Calculated properties

HSE06 run on KCuTe(11-20) surface [P6_3/mmc], 8.8 Å thick finished: electron affinity (EA) = 2.16 eV
optB88-vdW run on Ca2Pd4Ga3Si [P-4m2], Pt substituting for Pd (site 1 of 3), 12.5% Pt finished: electronic density of states near the Fermi level (within about 0.4 eV) = 0.504 states/eV per atom
PET-OMAD-S (machine-learned potential) run on Mg3Ge2 [P4/mbm] finished: c44 = 17.03 GPa, maximum phonon frequency at Γ (simulation cell) = 257.0 cm^-1, Poisson's ratio (Voigt–Reuss–Hill average) = 0.313, v_L (polycrystal) = 4.764 km s⁻¹, transverse acoustic velocity v_T in polycrystalline form = 2.487 km s⁻¹, elastic Debye temperature θ_D = 306.2 K
PET-MAD-S 1.6+D3(BJ) (machine-learned potential) run on CsHg2TlTe2Se2 [C2] finished: bulk modulus = 14 GPa